First-principles data

Q: What does DFT (PBEsol) give for the point defect Sb_{As}^{0} in Ni2Zn2SbAs [P4mm, no. 99] (24-atom cell, from the pure elements)?
A: The ΔEf is -0.06 eV.

Q: What does DFT (PBE) give for the point defect Ta_{Nb}^{0} in TaNb2C3 [P-3m1, no. 164] (24-atom cell, from the pure elements)?
A: The ΔEf is -0.05 eV.

Task: estimate the DFT-LDA result for the point defect V_{Cu}^{0} in Cu2NI [I-4m2, no. 119] (36-atom cell, from the pure elements).
Answer: ΔEf 1.74 eV

Q: What does SevenNet-0 (machine-learned potential) give for a neutral Ga-on-In antisite in In2GaAlO6 [P-6m2] (30-atom cell, from the pure elements)?
A: The ΔEf is -0.40 eV.

Task: estimate the MACE-MPA-0 (machine-learned potential) result for the point defect V_{Si}^{0} in Mg2GeSiN4 [I-4, no. 82] (40-atom cell, from the pure elements).
Answer: ΔEf 12.19 eV

Q: What does DFT (PBEsol) give for the point defect V_{N}^{0} (site 4 of 7) in Sc4In2AlN7 [R3m, no. 160] (42-atom cell, from the pure elements) (remark: doubtful: it includes the strain energy of another functional's geometry)?
A: The ΔEf is 4.53 eV.

Q: What does DFT (PBEsol) give for the point defect V_{Ga}^{0} in Ti2GaC MAX phase (32-atom cell, from the pure elements)?
A: The ΔEf is 2.90 eV.

Q: What does DFT (PBE) give for the point defect H_{i}^{0} in monteponite (CdO) (32-atom cell, Cd-rich) (remark: doubtful)?
A: The ΔEf is 0.21 eV.